{"compound": "PdRhTi2", "space_group": "P4/mmm, no. 123", "method": "r2SCAN", "field gradient Vzz (Ti) [×10²¹ V/m²]": 0.12, "field gradient's asymmetry (Ti)": 0.85, "quadrupole coupling size (Ti) [MHz]": 0.712, "highest NQR line (Ti) [MHz]": 0.141, "field gradient Vzz (Rh) [×10²¹ V/m²]": 3.16, "field gradient's asymmetry (Rh)": 0.00}
{"compound": "LuO4V", "space_group": "Cmcm, no. 63", "method": "r2SCAN", "field gradient Vzz (Lu) [×10²¹ V/m²]": 16.1, "field gradient's asymmetry (Lu)": 0.31, "quadrupole coupling size (Lu) [MHz]": 1362, "highest NQR line (Lu) [MHz]": 289, "field gradient Vzz (V) [×10²¹ V/m²]": 1.32, "field gradient's asymmetry (V)": 0.10}
{"compound": "AgF6Ta", "space_group": "R-3, no. 148", "method": "r2SCAN", "field gradient Vzz (F) [×10²¹ V/m²]": 5.08, "field gradient's asymmetry (F)": 0.20}
{"compound": "CrRe3Sc2", "space_group": "R-3m, no. 166", "method": "r2SCAN", "field gradient Vzz (Sc) [×10²¹ V/m²]": -0.52, "field gradient's asymmetry (Sc)": 0.00, "quadrupole coupling size (Sc) [MHz]": 2.74, "highest NQR line (Sc) [MHz]": 0.587, "field gradient Vzz (Cr) [×10²¹ V/m²]": -3.90, "field gradient's asymmetry (Cr)": 0.00}
{"compound": "AgAl", "space_group": "P-6m2, no. 187", "method": "r2SCAN", "field gradient Vzz (Al) [×10²¹ V/m²]": -0.91, "field gradient's asymmetry (Al)": 0.00, "quadrupole coupling size (Al) [MHz]": 3.23, "highest NQR line (Al) [MHz]": 0.969}
{"compound": "Cd2S4Sn", "space_group": "I-4, no. 82", "method": "r2SCAN+rVV10", "field gradient Vzz (Sn) [×10²¹ V/m²]": -1.21, "field gradient's asymmetry (Sn)": 0.00, "field gradient Vzz (S) [×10²¹ V/m²]": 10.7, "field gradient's asymmetry (S)": 0.59, "quadrupole coupling size (S) [MHz]": 17.9, "highest NQR line (S) [MHz]": 9.47}
{"compound": "Li6HgI8", "space_group": "Fm-3m", "method": "r2SCAN+rVV10", "field gradient Vzz (Li) [×10²¹ V/m²]": -0.006, "field gradient's asymmetry (Li)": 0.85, "quadrupole coupling size (Li) [MHz]": 0.0055, "highest NQR line (Li) [MHz]": 0.0031, "field gradient Vzz (Hg) [×10²¹ V/m²]": 0.00}
{"compound": "ZnMn4Se8", "space_group": "F-43m", "method": "r2SCAN", "field gradient Vzz (Zn) [×10²¹ V/m²]": 0.00, "field gradient Vzz (Mn) [×10²¹ V/m²]": -0.16, "field gradient's asymmetry (Mn)": 0.00, "quadrupole coupling size (Mn) [MHz]": 1.25, "highest NQR line (Mn) [MHz]": 0.375}
{"compound": "Ge2LaNi", "space_group": "Cmcm, no. 63", "method": "r2SCAN", "field gradient Vzz (La) [×10²¹ V/m²]": -3.41, "field gradient's asymmetry (La)": 0.73, "quadrupole coupling size (La) [MHz]": 17.0, "highest NQR line (La) [MHz]": 3.43, "field gradient Vzz (Ni) [×10²¹ V/m²]": 1.67, "field gradient's asymmetry (Ni)": 0.86}
{"compound": "Ba3IrLaO9Ru", "space_group": "P63mc, no. 186", "method": "r2SCAN", "field gradient Vzz (La) [×10²¹ V/m²]": -6.15, "field gradient's asymmetry (La)": 0.03, "quadrupole coupling size (La) [MHz]": 30.6, "highest NQR line (La) [MHz]": 6.56, "field gradient Vzz (Ru) [×10²¹ V/m²]": 1.25, "field gradient's asymmetry (Ru)": 0.05}
{"compound": "AgCl6IrK2", "space_group": "R-3, no. 148", "method": "r2SCAN+rVV10", "field gradient Vzz (K) [×10²¹ V/m²]": 0.82, "field gradient's asymmetry (K)": 0.00, "quadrupole coupling size (K) [MHz]": 1.20, "highest NQR line (K) [MHz]": 0.598, "field gradient Vzz (Ag) [×10²¹ V/m²]": 1.00, "field gradient's asymmetry (Ag)": 0.00}
{"compound": "CaCu2EuSb2", "space_group": "P-3m1, no. 164", "method": "r2SCAN", "field gradient Vzz (Ca) [×10²¹ V/m²]": -0.29, "field gradient's asymmetry (Ca)": 0.00, "quadrupole coupling size (Ca) [MHz]": 0.282, "highest NQR line (Ca) [MHz]": 0.060, "field gradient Vzz (Eu) [×10²¹ V/m²]": -0.91, "field gradient's asymmetry (Eu)": 0.00}